Simulation summary

crystal, symmetry, case, theory, result
RhAl3, Pm-3n, -, HSE06, energy of formation -0.75 eV per atom
Zr6Al2GaC3, C2/m, under biaxial strain of -2% in the (001) plane, PBEsol, "density of states within about 0.4 eV of the Fermi level 0.444 states/eV per atom; energy relative to the unstrained cell 12.51 meV/atom; mean in-plane stress, positive in tension -5.956 GPa"
CaMnSi2O6, R-3, -, PBEsol, net moment 0.50 μB per atom
WCu2Al, P4mm, -, rSCAN, density of states within about 0.2 eV of the Fermi level 0.362 states/eV per atom; mean Fermi velocity 5.497 10⁵ m/s